1. amorphous SiO2 with 4.1 OH per nm², reaction O-H* + HfCp2Cl2 → O-Hf(C5H5)2Cl* + HCl (HfCp2Cl2 = dichlorobis(cyclopentadienyl)hafnium) at a full inhibitor layer of acetic acid (bound by AcOH + OH* → C2H3O2* + H2O; 3.4 per nm²), less one molecule per cell,, 1.45 nm² cell: optB88-vdW//r2SCAN+rVV10 (remark: not checked against measurements; an unconfirmed saddle; one patch of a glass that a learned potential made; the slab has a lower form) ΔE$_{TS}$ (vs. separated reactants) -0.16 eV, E$_a$ from the adsorbed state 1.05 eV, ΔE$_{TS}$, inhibited minus uninhibited surface, each at its best site 0.38 eV
2. amorphous HfO$_2$ with 6.7 OH per 100 Å² of surface, reaction [C2H3O2]* + HfCp2Cl2 → Cl* + [C2H3O2]Hf(C5H5)2Cl* (HfCp2Cl2 = dichlorobis(cyclopentadienyl)hafnium) at a full inhibitor layer of acetic acid (bound by AcOH + OH* → C2H3O2* + H2O; 6.7 per nm²), 1.19 nm² periodic slab model: HSE06-D3(BJ)//r2SCAN+rVV10 (remark: not checked against measurements; a higher saddle may lie on the way; an unconfirmed saddle; one patch of a glass that a learned potential made) ΔE$_{TS}$ (vs. separated reactants) 0.35 eV, E$_a$ from the adsorbed state 1.33 eV
3. organosilicate glass (SiCOH) with two methyl groups to three Si (modelled as Si27C18O45H54), reaction Si-O + HF → Si-F + H-O of one molecule with one Si-O bond, at one 1.63 Å bond picked for a low transition state, with the attacked Si bonded to 3 O and 1 C, and the leaving O to 2 Si at an angle of 134° to the bond: PBE0-D3(BJ) on r2SCAN+rVV10 geometries (remark: barely checked against measurements; the glass is a bond-switching model; probably about 0.2 eV too low, to judge by coupled cluster on molecules; the highest of 2 saddles) transition state energy E$_{TS}$ (referenced to the free gas and pristine glass) 0.69 eV, E$_a$ (from the molecule's lowest state next to the bond) 1.07 eV
4. bare Cu(111), reaction [C5H7O2]* + HfCpCl3 → Cl* + [C5H7O2]Hf(C5H5)Cl2* (HfCpCl3 = trichloro(cyclopentadienyl)hafnium) at a full inhibitor layer of acetylacetone (enol) (bound by Hacac → C5H7O2* + ½ H2; 2.7 per nm²), 1.48 nm² cell: optB88-vdW//r2SCAN+rVV10 (remark: not checked against measurements; from a constrained structure, not a true saddle; the top may be a constrained point on the way into the layer) ΔE$_{TS}$ (vs. separated reactants) -0.16 eV
5. pristine Ru(0001), reaction Hf(NEtMe)4 → C12H31HfN4* + H* (by C-H scission; Hf(NEtMe)4 = tetrakis(ethylmethylamido)hafnium) at a full inhibitor layer of butanal (bound by butanal → C4H7O* + ½ H2; 3.8 per nm²), less one molecule per cell,, 1.57 nm² periodic slab model: rev-vdW-DF2//r2SCAN+rVV10 (remark: not checked against measurements; the inhibitors move aside, over an unknown barrier) ΔE$_{TS}$ (vs. separated reactants) -0.01 eV, E$_a$ from the adsorbed state 0.96 eV, ΔE$_{TS}$, inhibited minus uninhibited surface, each at its best site 2.70 eV, reaction energy to the adsorbed products, relative to the separated reactants -0.90 eV
6. Mo native oxide, modeled as a-MoO$_3$ with 4.1 OH/nm², reaction O-H* + Hf(NMe2)4 → O-Hf(NMe2)3* + HNMe2 (Hf(NMe2)4 = tetrakis(dimethylamido)hafnium) at a full inhibitor layer of ethanol (bound by EtOH + OH* → C2H5O* + H2O; 3.4 per nm²), 1.46 nm² periodic slab model: rev-vdW-DF2//r2SCAN+rVV10 (remark: not checked against measurements; from a constrained structure, not a true saddle; may be too low, as electrons probably enter the slab's coarsely sampled conduction band; one patch of a glass that a learned potential made) ΔE$_{TS}$ (vs. separated reactants) -0.75 eV, E$_a$ from the adsorbed state 0.57 eV
7. amorphous InGaZnO$_4$ with 6.9 OH per 100 Å² of surface, reaction O-H* + Ru(tmm)(CO)3 → O-Ru(CO)3(tmm·H)* (Ru(tmm)(CO)3 = tricarbonyl(trimethylenemethane)ruthenium) at a full inhibitor layer of (dimethylamino)trimethylsilane (bound by SiMe3(NMe2) + H* → SiC3H9* + C2H7N; 3.4 per nm²), 1.16 nm² periodic slab model: optB88-vdW//r2SCAN+rVV10 (remark: not checked against measurements; a surface atom is drawn up, over an unknown barrier; from a constrained structure, not a true saddle; one patch of a glass that a learned potential made; the slab has a lower form) ΔE$_{TS}$ (vs. separated reactants) 2.67 eV, E$_a$ from the adsorbed state 3.23 eV, ΔE$_{TS}$, inhibited minus uninhibited surface, each at its best site 2.52 eV
8. amorphous Al2O3 with 7.2 OH per nm², reaction [C2H5S2]* + MoO2Cl2 → Cl* + [C2H5S2]MoO2Cl at a full inhibitor layer of 1,2-ethanedithiol (bound by ethanedithiol + OH* → C2H5S2* + H2O; 2.7 per nm²), 1.11 nm² cell: HSE06-D3(BJ)//r2SCAN+rVV10 (remark: not checked against measurements; an unconfirmed saddle; one patch of a glass that a learned potential made; the slab has a lower form) ΔE$_{TS}$ (vs. separated reactants) -0.80 eV, E$_a$ from the adsorbed state 0.52 eV
9. amorphous Y2Si2O7, reaction Si-O + H2O → Si-OH + H-O of one molecule with one Si-O bond, at one 1.66 Å bond picked as typical, with the attacked Si bonded to 4 O, and the leaving O to 1 Si and 2 Y at angles of 99° and 126° to the bond: r2SCAN+rVV10 (remark: barely checked against measurements; a learned potential made the glass; other bonds change too; probably about 0.2 eV too low, to judge by coupled cluster on molecules; the search is unsure in glasses with a metal; a higher saddle may lie on the way) transition state energy E$_{TS}$ (referenced to the free gas and pristine glass) 1.18 eV
10. clean TiN(100) surface, reaction WF6 → WF5* + F* at a full inhibitor layer of bis(dimethylamino)dimethylsilane (bound by SiMe2(NMe2)2 → SiC4H12N* + C2H6N*; 1.1 per nm²), less one molecule per cell,, 1.78 nm² periodic slab model: optB88-vdW//r2SCAN+rVV10 (remark: not checked against measurements; its electronic state is in doubt) ΔE$_{TS}$ (vs. separated reactants) -2.98 eV, E$_a$ from the adsorbed state 0.56 eV, ΔE$_{TS}$, inhibited minus uninhibited surface, each at its best site -0.33 eV, reaction energy to the adsorbed products, relative to the separated reactants -4.49 eV
11. bare W(110), reaction Mo(CO)6 → Mo(CO)5* + CO* at a full inhibitor layer of 3-hexyne (bound by hexyne → C6H9* + ½ H2; 3.4 per nm²), 1.48 nm² cell: r2SCAN+rVV10 (remark: not checked against measurements; a structure isn't fully relaxed; from a constrained structure, not a true saddle) ΔE$_{TS}$ (vs. separated reactants) 1.54 eV, E$_a$ from the adsorbed state 2.02 eV, ΔE$_{TS}$, inhibited minus uninhibited surface, each at its best site 7.14 eV
12. glassy ZrO$_2$, reaction Zr-O + H2 → Zr-H + H-O of one molecule with one Zr-O bond, site-averaged over 3 representative bonds: r2SCAN on r2SCAN+rVV10 geometries (remark: barely checked against measurements; a learned potential made the glass; probably about 0.2 eV too low, to judge by coupled cluster on molecules; the search is unsure in glasses with a metal; at some sites the attacked bond doesn't fully break) transition state energy E$_{TS}$ (referenced to the free gas and pristine glass) 2.37 eV
13. clean C54-TiSi$_2$(001) surface, reaction MoCl5 → MoCl4* + Cl* at a full inhibitor layer of acetylacetone (enol) (bound by Hacac → C5H7O2* + H*; 2.6 per nm²), 1.57 nm² periodic slab model: rev-vdW-DF2//r2SCAN+rVV10 (remark: not checked against measurements; an unconfirmed saddle; its electronic state is in doubt; the inhibitors move aside, over an unknown barrier; the slab has a lower form) ΔE$_{TS}$ (vs. separated reactants) -1.89 eV, ΔE$_{TS}$, inhibited minus uninhibited surface, each at its best site 4.91 eV
14. pristine Co(0001), reaction [C6H17N2Si]* + Ru(EtCp)2 → EtCp* + [C6H17N2Si]Ru(EtCp)* (Ru(EtCp)2 = bis(ethylcyclopentadienyl)ruthenium) at a full inhibitor layer of bis(dimethylamino)dimethylsilane (bound by SiMe2(NMe2)2 → SiC6H17N2* + ½ H2; 0.7 per nm²), 1.47 nm² periodic slab model: optB88-vdW//r2SCAN+rVV10 (remark: not checked against measurements; from a constrained structure, not a true saddle) ΔE$_{TS}$ (vs. separated reactants) 1.21 eV, E$_a$ from the adsorbed state 1.91 eV
15. bare Mo(110), reaction Mo(C6H6)2 → C12H11Mo* + H* (by C-H scission), 1.12 nm² cell: r2SCAN+rVV10 (remark: this method missed its lab check on barriers; a structure isn't fully relaxed; crowded by its periodic images) ΔE$_{TS}$ (vs. separated reactants) -3.35 eV
16. amorphous Si$_3$N$_4$ surface with 4.3 NH$_2$ nm⁻² and 4.3 NH nm⁻², reaction N-H* + MoO2Cl2 → N-MoO2Cl* + HCl at a full inhibitor layer of butyltrihydroxysilane (bound by Si(nBu)(OH)3 + NH2* → SiC4H11O3* + NH3; 3.4 per nm²), 1.16 nm² periodic slab model: optB88-vdW//r2SCAN+rVV10 (remark: not checked against measurements; an unconfirmed saddle; its edge-sharing tetrahedra may be unusually reactive; one patch of a glass that a learned potential made; the slab has a lower form) ΔE$_{TS}$ (vs. separated reactants) 1.68 eV, E$_a$ from the adsorbed state 2.27 eV
17. model native oxide of W: a-WO$_3$, 4.1 OH nm⁻², reaction MoCl5 → MoCl4* + Cl* at a full inhibitor layer of bis(dimethylamino)dimethylsilane (bound by SiMe2(NMe2)2 + 2 H* → SiC4H13N* + C2H7N; 2.0 per nm²), 1.46 nm² periodic slab model: rev-vdW-DF2//r2SCAN+rVV10 (remark: not checked against measurements; from a constrained structure, not a true saddle; one patch of a glass that a learned potential made; other bonds change too; the reference layer relaxed to a lower form) ΔE$_{TS}$ (vs. separated reactants) -0.11 eV, ΔE$_{TS}$, inhibited minus uninhibited surface, each at its best site 0.44 eV
18. amorphous SiOₓ with x = 1.75 (modelled as Si40O70), reaction Si-O + HF → Si-F + H-O of one molecule with one Si-O bond, at one 1.63 Å bond picked as typical, with the attacked Si bonded to 3 O and 1 Si, and the leaving O to 2 Si at an angle of 147° to the bond: rev-vdW-DF2 on r2SCAN+rVV10 geometries (remark: barely checked against measurements; the glass is a bond-switching model; probably about 0.2 eV too low, to judge by coupled cluster on molecules; the attacked bond doesn't fully break) transition state energy E$_{TS}$ (referenced to the free gas and pristine glass) 1.14 eV, E$_a$ (from the molecule's lowest state next to the bond) 1.40 eV
19. amorphous HfAl2O5, reaction Al-O + NH3 → Al-NH2 + H-O of one molecule with one Al-O bond, at one 1.83 Å bond picked for a low transition state and for a low product, with the attacked Al bonded to 4 O, and the leaving O to 2 Al and 1 Hf at angles of 109° and 132° to the bond: rev-vdW-DF2 on r2SCAN+rVV10 geometries (remark: barely checked against measurements; a learned potential made the glass; other bonds change too; probably about 0.2 eV too low, to judge by coupled cluster on molecules; the search is unsure in glasses with a metal) transition state energy E$_{TS}$ (referenced to the free gas and pristine glass) 1.64 eV
20. clean Al$_{0.5}$Ga$_{0.5}$N(10-10) surface, reaction NH3(g) → NH2* + H* (dissociative adsorption; NH2 goes to the Ga atom and H to the N atom) at two bonded surface atoms (bare Ga and bare N), 1.27 nm² simulation cell: RPBE//r2SCAN+rVV10 (remark: r2SCAN+rVV10 missed its lab check on barriers; one random arrangement of the alloy) relative energy of the transition state (zero = separated reactants) -0.26 eV, reverse activation energy 1.23 eV